First-principles data

With PBE+U, we obtain for orthorhombic Eu5Au2In4 in Pbam a magnetic moment per atom of 3.27 Bohr magnetons per atom.

With DFT (PBEsol), we obtain for orthorhombic CoCu3Al3 in Imm2 (biaxial ε∥ = +2.25%, (100) plane) a cell volume per atom of 12.7 A^3/atom.